DFT results

Within MACE-MPA-0+D3(BJ) (machine-learned potential), w-boron nitride (+3% uniaxial strain along [0001]) is found to have an E(ε) − E(0) of 14.82 meV atom⁻¹ and a longitudinal stress in uniaxial tension (+) or compression (−) of 26.35 GPa.
V<sub>3</sub>Sb<sub>2</sub>Se<sub>3</sub> [P-62m] (+2.4% uniaxial strain along [0001], other dimensions held) was studied in PET-OMat-S (machine-learned potential), where its E(ε) − E(0) equals 2.976 meV atom⁻¹ and its longitudinal stress in uniaxial tension (+) or compression (−) equals 1.994 GPa.
In<sub>2</sub>GaP<sub>2</sub>As [Imm2] (+1.5% biaxial strain in the (001) plane, other dimensions held) was studied in WC, where its E(ε) − E(0) equals 4.537 meV atom⁻¹ and its average in-plane stress (σ<sub>xx</sub> + σ<sub>yy</sub>)/2 (tensile > 0) equals 2.131 GPa.
mercury(II) sulfide (HgS) [P6<sub>3</sub>mc] (+2.25% biaxial strain in the (0001) plane) was studied in PBEsol+D3(BJ), where its E(ε) − E(0) equals 7.258 meV atom⁻¹ and its average in-plane stress (σ<sub>xx</sub> + σ<sub>yy</sub>)/2 (tensile > 0) equals 2.152 GPa.
zinc-blende GaAs [F-43m] (+1.5% biaxial strain in the (001) plane) was studied in rSCAN, where its E(ε) − E(0) equals 3.789 meV atom⁻¹ and its average in-plane stress (σ<sub>xx</sub> + σ<sub>yy</sub>)/2 (tensile > 0) equals 1.780 GPa.
A two-dimensional crystal of ScSbSe<sub>2</sub>Te (+0.5% biaxial strain in its plane) was studied in rSCAN, where its E(ε) − E(0) equals 0.409 meV atom⁻¹ and its mean in-plane stress (σ<sub>xx</sub> + σ<sub>yy</sub>)/2 (negative in compression) equals 0.508 N/m.
ZrW2 [Fd-3m] (+2.25% biaxial strain in the (001) plane, other dimensions held) was studied in PET-MAD-S 1.6 (machine-learned potential), where its E(ε) − E(0) equals 22.84 meV atom⁻¹ and its average in-plane stress (σ<sub>xx</sub> + σ<sub>yy</sub>)/2 (tensile > 0) equals 8.587 GPa.
Within EAM (force field), Fe<sub>5</sub>Co<sub>4</sub>Pt<sub>2</sub>Ni<sub>3</sub> [P4mm] (-1.5% uniaxial strain along [001]) is found to have an E(ε) − E(0) of 0.650 meV atom⁻¹ and a longitudinal stress in uniaxial tension (+) or compression (−) of -1.192 GPa.
MoC [P3m1] (+3% biaxial strain in the (0001) plane, other dimensions held) was studied in PET-OMat-S (machine-learned potential), where its E(ε) − E(0) equals 41.29 meV atom⁻¹ and its average in-plane stress (σ<sub>xx</sub> + σ<sub>yy</sub>)/2 (tensile > 0) equals 17.13 GPa.
Within PET-MAD-S 1.6 (machine-learned potential), ZrTi<sub>3</sub>Si<sub>4</sub> [Pm] (+0.5% biaxial strain in the (001) plane) is found to have an E(ε) − E(0) of 0.660 meV atom⁻¹ and an average in-plane stress (σ<sub>xx</sub> + σ<sub>yy</sub>)/2 (tensile > 0) of 1.352 GPa.
Within GGA-PBEsol, GeSi7 [P-43m] (-3.6% biaxial strain in the (001) plane) is found to have an E(ε) − E(0) of 28.20 meV atom⁻¹ and an average in-plane stress (σ<sub>xx</sub> + σ<sub>yy</sub>)/2 (tensile > 0) of -6.230 GPa.
Within GGA-PBEsol, CdHgAsI [R3m] (+2.25% biaxial strain in the (11-20) plane) is found to have an E(ε) − E(0) of 4.358 meV atom⁻¹ and an average in-plane stress (σ<sub>xx</sub> + σ<sub>yy</sub>)/2 (tensile > 0) of 0.955 GPa.